DFT results

monoclinic hafnia, Mg at the Hf position, -2 charge state, excluding phonon scattering by free carriers, isotropic average
functional: HSE06 (partly with r2SCAN force constants) + T-matrix and Boltzmann transport
remark: the same calculation in r2SCAN missed its lab check on dopants that give free carriers; the defect's scattering is probably a little low; the host's anharmonic force constants fit less well than usual
lattice heat conductivity for 1 × 10¹⁷ defects per cubic centimetre at 300 K: 13.1 W/(m·K)
lattice component of the thermal conductivity at 300 K with 1 × 10¹⁸ defects per cm³: 13.0 W/(m·K)
κ_lat(300 K) at a defect concentration of 1×10¹⁹ cm⁻³: 12.8 W/(m·K)
phonon thermal conductivity at 300 K and a defect density of 1 × 10²⁰ cm⁻³: 10.9 W/(m·K)
phonon heat conductivity for 1 × 10²¹ defects per cubic centimeter at 300 K: 6.04 W/(m·K)

cubic diamond (carbon), substitutional Na atom, net charge: +1, unpaired electrons: 2, free-carrier scattering omitted
functional: HSE06 (partly with r2SCAN force constants) + T-matrix and Boltzmann transport
remark: the same calculation in r2SCAN missed its lab check on dopants that give free carriers; leaves out scattering by the defect's spin or reorientation; rough, as its spin state depends on the k-points
lattice heat conductivity for 1 × 10¹⁷ defects per cubic centimetre at 300 K: 2590 W/(m·K)
lattice component of the thermal conductivity at 300 K with 1 × 10¹⁸ defects per cm³: 2420 W/(m·K)
κ_lat(300 K) at a defect concentration of 1×10¹⁹ cm⁻³: 1690 W/(m·K)
phonon thermal conductivity at 300 K and a defect density of 1 × 10²⁰ cm⁻³: 619 W/(m·K)

4H-silicon carbide, Fe at the C position, polytype 4H, cubic-like (k) C position, uncharged defect, Fe displaced on relaxation to an interstitial-like position next to the vacated site, directional mean
functional: HSE06 (partly with r2SCAN force constants) + T-matrix and Boltzmann transport
remark: the same calculation in r2SCAN missed its lab check; rough, as it's largely extrapolated to long waves; from a small supercell, whose images affect the defect strongly
phonon heat conductivity for 1 × 10²¹ defects per cubic centimeter at 300 K: 64.9 W/(m·K)

wurtzite AlN in P63mc, Mn on Al's site, neutral, 4 unpaired electrons, 1e20 defects/cm³, averaged over directions
functional: r2SCAN + T-matrix and Boltzmann transport
remark: this method missed its lab check; leaves out scattering by the defect's spin or reorientation
κ_L (300 K, boundary MFP 20 nm): 28.9 W/(m·K)
κ_L (300 K, boundary MFP 100 nm): 59.0 W/(m·K)
κ_L (300 K, boundary MFP 1000 nm): 96.7 W/(m·K)

α-aluminum oxide in R-3c, no. 167, H at the O position, orientationally averaged, 1×10²⁰ cm⁻³ defects in the -1 charge state, H displaced on relaxation into an interstitial–vacancy-like pair, without phonon–carrier scattering
functional: PBEsol (partly with r2SCAN force constants) + T-matrix and Boltzmann transport
remark: the same calculation in r2SCAN missed its lab check on dopants that give free carriers; the defect's scattering is probably a little low
κ_L (300 K, boundary MFP 20 nm): 10.5 W/(m·K)
κ_L (300 K, boundary MFP 100 nm): 16.3 W/(m·K)
κ_L (300 K, boundary MFP 1000 nm): 23.4 W/(m·K)

BN in F-43m, Al on B's site, neutral, 1e20 defects/cm³
functional: PBEsol (partly with r2SCAN force constants) + T-matrix and Boltzmann transport
remark: the same calculation in r2SCAN missed its lab check
κ_L (300 K, boundary MFP 20 nm): 58.4 W/(m·K)
κ_L (300 K, boundary MFP 100 nm): 145 W/(m·K)
κ_L (300 K, boundary MFP 1000 nm): 278 W/(m·K)

beta-Si3N4 in P63/m, Er on Si's site, charge -1, no free-carrier scattering, averaged over directions
functional: PBEsol (partly with r2SCAN force constants) + T-matrix and Boltzmann transport
remark: the same calculation in r2SCAN missed its lab check on dopants that give free carriers; the defect's scattering is probably a little low; rough, as it's largely extrapolated to long waves; this method makes the pure crystal's conductivity far too high
phonon heat conductivity for 1 × 10²¹ defects per cubic centimeter at 300 K: 11.8 W/(m·K)

cubic boron arsenide in F-43m, no. 216, interstitial P atom, charge -1, defect conc. 1E20 cm-3, w/o free-carrier scattering
functional: HSE06 (partly with r2SCAN force constants) + T-matrix and Boltzmann transport
remark: the same calculation in r2SCAN missed its lab check on dopants that give free carriers; from a small supercell, whose images affect the defect strongly
κ_lat at 300 K with defect-induced IFC changes alone (defect mass set to zero): 143 W/(m·K)

zinc-blende gallium(III) arsenide in F-43m, no. 216, vanadium at the Ga position, 1×10^20 uncharged defects per cm³, each with 2 unpaired electrons
functional: r2SCAN + T-matrix and Boltzmann transport
remark: this method missed its lab check; leaves out scattering by the defect's spin or reorientation
κ_L (300 K, boundary MFP 20 nm): 6.58 W/(m·K)
κ_L (300 K, boundary MFP 100 nm): 14.0 W/(m·K)
κ_L (300 K, boundary MFP 1000 nm): 24.7 W/(m·K)

indium gallium zinc oxide in R3m, no. 160, Fe at the Zn position, ordered model, q = +1, spin moment 5 μ_B, without phonon-carrier scattering, n_def = 1×10²⁰ cm⁻³
functional: PBEsol (partly with r2SCAN force constants) + T-matrix and Boltzmann transport
remark: the same calculation in r2SCAN missed its lab check on dopants that give free carriers; the defect's scattering is probably a little low; leaves out scattering by the defect's spin or reorientation; the real, disordered material conducts heat much less well
lattice thermal conductivity perpendicular to the c axis at 300 K: 24.4 W/(m·K)
lattice contribution to the thermal conductivity in the c direction at 300 K: 18.1 W/(m·K)

monoclinic gallium(III) oxide, Zr at the Ga position, Ga_oct site, charge state +1, n_def = 1 × 10²⁰ cm⁻³, scattering by free carriers not included, isotropic average
functional: HSE06 (partly with r2SCAN force constants) + T-matrix and Boltzmann transport
remark: the same calculation in r2SCAN missed its lab check on dopants that give free carriers; the defect's scattering is probably a little low
phonon thermal conductivity at 300 K with defect-induced force-constant changes but no mass difference: 14.9 W/(m·K)

zinc-blende boron phosphide in F-43m, no. 216, Cr at the B position, net charge: +1, unpaired electrons: 2, free-carrier scattering omitted
functional: PBEsol (partly with r2SCAN force constants) + T-matrix and Boltzmann transport
remark: the same calculation in r2SCAN missed its lab check on dopants that give free carriers; leaves out scattering by the defect's spin or reorientation; from a small supercell, whose images affect the defect strongly
lattice heat conductivity for 1 × 10¹⁷ defects per cubic centimetre at 300 K: 489 W/(m·K)
lattice component of the thermal conductivity at 300 K with 1 × 10¹⁸ defects per cm³: 452 W/(m·K)
κ_lat(300 K) at a defect concentration of 1×10¹⁹ cm⁻³: 323 W/(m·K)
phonon thermal conductivity at 300 K and a defect density of 1 × 10²⁰ cm⁻³: 147 W/(m·K)
phonon heat conductivity for 1 × 10²¹ defects per cubic centimeter at 300 K: 49.7 W/(m·K)

wurtzite ZnO in P63mc, Y on Zn's site, charge +1, no free-carrier scattering, 1e20 defects/cm³
functional: HSE06 (partly with r2SCAN force constants) + T-matrix and Boltzmann transport
remark: the same calculation in r2SCAN missed its lab check on dopants that give free carriers; the defect's scattering is probably a little low
lattice thermal conductivity perpendicular to the c axis at 300 K: 36.9 W/(m·K)
lattice contribution to the thermal conductivity in the c direction at 300 K: 33.6 W/(m·K)

wurtzite gallium(III) nitride in P63mc, no. 186, Mn at the Ga position, 1×10^20 uncharged defects per cm³, each with 4 unpaired electrons
functional: r2SCAN + T-matrix and Boltzmann transport
remark: this method missed its lab check; leaves out scattering by the defect's spin or reorientation
lattice thermal conductivity perpendicular to the c axis at 300 K: 130 W/(m·K)
lattice contribution to the thermal conductivity in the c direction at 300 K: 121 W/(m·K)

zinc-blende GeSi in F-43m, interstitial P, ordered model, charge +1, no free-carrier scattering
functional: PBEsol (partly with r2SCAN force constants) + T-matrix and Boltzmann transport
remark: the same calculation in r2SCAN missed its lab check on dopants that give free carriers; from a small supercell, whose images affect the defect strongly; the real, disordered material conducts heat much less well; the force constants are rough
lattice heat conductivity for 1 × 10¹⁷ defects per cubic centimetre at 300 K: 108 W/(m·K)
lattice component of the thermal conductivity at 300 K with 1 × 10¹⁸ defects per cm³: 104 W/(m·K)
κ_lat(300 K) at a defect concentration of 1×10¹⁹ cm⁻³: 85.2 W/(m·K)
phonon thermal conductivity at 300 K and a defect density of 1 × 10²⁰ cm⁻³: 49.0 W/(m·K)
phonon heat conductivity for 1 × 10²¹ defects per cubic centimeter at 300 K: 23.7 W/(m·K)